Computed values

TASK run on Na3ScF6 in R3 finished: calculated bandgap energy = 8.71 eV